r2SCAN meta-GGA gives NdRe<sub>2</sub> Laves phase a C<sub>11</sub> of 243 GPa, a C<sub>12</sub> of 187 GPa, a C<sub>13</sub> of 164 GPa, a C<sub>33</sub> of 247 GPa and a C<sub>44</sub> of 11.6 GPa. r2SCAN meta-GGA gives Y3Mg3ZnGa2 (P-62m) a hyperbolic spectral bandwidth Δ(ħω) of 0.00 eV and a mean ε2 over 800–2500 nm (interband only, no Drude term) of 35. HSE06 hybrid DFT predicts that monoclinic Ag<sub>6</sub>Se<sub>2</sub>S (C2/c, monoclinic) has a calculated minimum direct band gap of 1.38 eV and a calculated band gap with SOC of 1.37 eV. r2SCAN meta-GGA gives hexagonal Gd<sub>3</sub>CoAl<sub>3</sub>Ge<sub>2</sub> (P-62m, hexagonal) a logarithmic derivative of the magnetic moment with respect to volume of 0.25 and a bulk modulus (K) of 90.1 GPa. r2SCAN+rVV10 predicts that monoclinic K<sub>3</sub>Sc<sub>2</sub>PaSe<sub>6</sub> (C2/m, monoclinic) has a shortest Sc–Se distance of 2.77 Å, a shortest Pa–Se distance of 2.87 Å and a shortest K–Se distance of 3.19 Å. r2SCAN+U+rVV10 predicts that Mn2SnCl6 (P-31m) has an energy above the hull (EAH) of 22 meV atom⁻¹, a ρ<sub>calc</sub> of 3.28 g/cm^3 and a ΔE<sub>f</sub> with SOC of -1.445 eV per atom. r2SCAN meta-GGA predicts that orthorhombic Cu<sub>2</sub>AuAl (Pmmn, orthorhombic) has an unscreened Drude plasma frequency ħω_p of 7.49 eV, an unscreened plasma energy (minimum over polarisation directions) of 6.69 eV, a lowest plasmon energy of 14.57 eV, a −Re(ε)/Im(ε) at a wavelength of 633 nm of 1.9, a fraction of incident sunlight absorbed by an opaque specimen of 26 % and a light transmittance τ<sub>v</sub> of a 10 nm layer of 46 %. r2SCAN meta-GGA gives Pd2SnBi (Pbcm) a number of electrons in occupied 4d states per Pd atom of 9.3, an occupied Pd 4d band centre relative to E<sub>F</sub> of -3.34 eV, a number of electrons in occupied 5s states per Sn atom of 1.5, an occupied Sn 5s band centre relative to E<sub>F</sub> of -7.52 eV, a number of electrons in occupied 5p states per Sn atom of 2.5 and an occupied Sn 5p band centre relative to E<sub>F</sub> of -3.19 eV. r2SCAN meta-GGA predicts that tetragonal Ag<sub>4</sub>Au<sub>5</sub>Zn (P4/mmm, tetragonal) has an average volume per atom of 17.0 Å^3/atom. r2SCAN meta-GGA predicts that monoclinic Ca<sub>3</sub>C<sub>3</sub>S (Cm, monoclinic) has a heat of formation of -0.78 eV per atom. r2SCAN with spin–orbit coupling predicts that trigonal Rb<sub>2</sub>Al<sub>2</sub>As<sub>2</sub>O<sub>7</sub> (P-3m1, trigonal) has a r²SCAN bandgap including SOC of 4.81 eV. r2SCAN shifted to the HSE06 gap gives AlCr3VS8 (R3m) an index of refraction at 589 nm for light polarized perpendicular to the c-axis of 3.22 and a refractive index n in the crystallographic c direction at λ = 589 nm of 3.23. r2SCAN meta-GGA gives orthorhombic Ta<sub>3</sub>WRu (Cmcm, orthorhombic) an average QTAIM atomic volume of Ta of 15.1 Å³, an average QTAIM atomic volume of W of 18.9 Å³ and an average QTAIM atomic volume of Ru of 18.7 Å³. r2SCAN meta-GGA gives orthorhombic Ga<sub>5</sub>Sn (Cmmm, orthorhombic) a Fermi-level DOS including spin-orbit effects of 0.35 per eV per atom. r2SCAN+U gives monoclinic Li<sub>4</sub>CrTaO<sub>6</sub> (C2, monoclinic) an electron effective mass along b of 1.2 m₀, an electron effective mass m* along a direction tilted 9° from the reciprocal axis a* of 3.0 m₀ and a m<sub>e</sub>* (9° from [001]) of 10 m₀. r2SCAN meta-GGA gives hexagonal Pt<sub>4</sub>Sb<sub>3</sub>As (P-6m2, hexagonal) a nearest-neighbour Pt–Pt distance of 2.67 Å, a shortest Pt–Sb distance of 2.72 Å and a shortest Pt–As distance of 2.73 Å. r2SCAN+rVV10 predicts that monoclinic C<sub>18</sub>H<sub>12</sub>N<sub>6</sub>O<sub>4</sub>Zn (C2, monoclinic) has an average Bader charge of Zn of 1.33 e, an average Bader charge of C of 0.45 e, an average Bader charge of O of -1.26 e, an average Bader charge of N of -1.00 e and an average Bader charge of H of 0.13 e. r2SCAN meta-GGA gives orthorhombic Eu<sub>3</sub>IrO<sub>7</sub> (Cmcm, orthorhombic) an average QTAIM atomic volume of Eu of 15.1 Å³, an average QTAIM atomic volume of Ir of 11.2 Å³ and an average QTAIM atomic volume of O of 12.9 Å³. r2SCAN meta-GGA predicts that tetragonal ZnIn<sub>2</sub>S<sub>4</sub> (I-42m, tetragonal) has a m<sub>n</sub>* parallel to the (001) plane of 0.21 m₀ and a c-axis electron effective mass of 0.24 m₀. r2SCAN meta-GGA predicts that monoclinic BaLa<sub>2</sub>TeO<sub>7</sub> (P2<sub>1</sub>/c, monoclinic) has a shortest Te–O distance of 1.91 Å, a shortest La–O distance of 2.36 Å and a shortest Ba–O distance of 2.68 Å. r2SCAN meta-GGA predicts that orthorhombic Mg<sub>5</sub>PtAu<sub>2</sub> (Pbam, orthorhombic) has a Drude plasma energy ħΩ_p of 6.17 eV, a square root of the mean-square Fermi velocity of 9.06 ×10⁵ m/s, a ρλ of 12.4 ×10⁻¹⁶ Ω m², a minimum unscreened plasma frequency of 5.90 eV, a largest principal plasma frequency of 6.32 eV and a ρλ product along the best axis of 11.8 ×10⁻¹⁶ Ω m². r2SCAN meta-GGA gives tetragonal Nb<sub>7</sub>Ru (I4/mmm, tetragonal) a heat of formation of -0.14 eV per atom. r2SCAN meta-GGA gives monoclinic Y<sub>6</sub>Ge<sub>2</sub>PSe<sub>3</sub> (C2/m, monoclinic) an unscreened Drude plasma frequency ħω_p of 3.21 eV, an unscreened plasma energy (minimum over polarisation directions) of 3.02 eV, a lowest plasmon energy of 16.14 eV, a fraction of incident sunlight absorbed by an opaque specimen of 64 %, a light transmittance τ<sub>v</sub> of a 10 nm layer of 46 % and a hyperbolic spectral bandwidth Δ(ħω) of 0.00 eV. r2SCAN+rVV10 gives orthorhombic ScPoI (Pmmn, orthorhombic) a heat of formation of -1.25 eV per atom.